First-principles data

With r2SCAN meta-GGA, we obtain for S substituting for Sc at the coincidence interface of Al3Sc(111) with O-terminated α-quartz SiO2(0001) (most stable site, one solute atom per 0.87 nm², matched at 3:4 surface cells, rotated by 30°, SiO2 strained by 1.7% and 1.7%) (remark: an idealized interface, with no sites tried inside the SiO2; the partner has distorted; a lower structure may exist) a shortest S-Al distance from the solute of 2.33 angstrom, a shortest S-Sc distance from the solute of 2.57 angstrom, a shortest S-O distance from the solute of 2.96 angstrom, a Bader charge of the S solute of -1.59 e and a V_Voronoi of the S solute of 18.5 Å^3. With r2SCAN meta-GGA, we obtain for S substituting for Cu at the metastable Σ5 (310)[001] symmetric tilt grain boundary in θ-CuAl2 (most stable solute configuration, Γ = 1/0.91 atoms/nm²) a shortest S-Al distance from the solute of 2.37 angstrom and a V_Voronoi of the S solute of 18.1 Å^3. With r2SCAN meta-GGA, we obtain for S at the coincidence interface of Cu(111) with Al-terminated wurtzite AlN(0001) (most stable site, one solute atom per 0.72 nm², matched at 13:9 surface cells, rotated by 13.9°, AlN strained by -2.2% and -2.2%) (remark: an idealized interface, with no sites tried inside the AlN) a shortest S-Al distance from the solute of 2.32 angstrom, a shortest S-Cu distance from the solute of 2.53 angstrom, a Bader charge of the S solute of -1.06 e and a V_Voronoi of the S solute of 13.5 Å^3.